Calculated properties

We ran r2SCAN+rVV10 on the reaction SiHCl3(g) → SiHCl2* + Cl* (dissociative adsorption) at two neighbouring atoms of a step's edge (bare C and bare C) on otherwise hydrogen-covered (0001) face of 4H-SiC with bilayer steps (2.62 nm² surface cell) and found that its r(Si-C), bond formed, in the product geometry is 1.93 Å and its r(Cl-C), bond formed, in the product geometry is 1.83 Å.